Computed values

compound  symmetry  theory  mean electron effective mass [m_e]
monoclinic Sb2OSe2  C2/m, no. 12  r²SCAN+D4  0.35
orthorhombic Sr2SiO4  Fddd, no. 70  MS0  0.44
monoclinic Mg2Ge3O8  C2/m, no. 12  DFT (r2SCAN)  0.34
rhombohedral ordered MgSe0.75Te0.25  R3m, no. 160  DFT (PBEsol)  0.18